According to PET-OMat-S (machine-learned potential), Hf₂S(112̄0) (P6₃/mmc) (t_film = 6.7 Å) has a surface energy of 1.74 J/m2.
At the HSEsol level, Ti₂Se₃(101̄1) (R3̄c) (t_film = 5.2 Å) shows a theoretical band gap of 0.72 eV.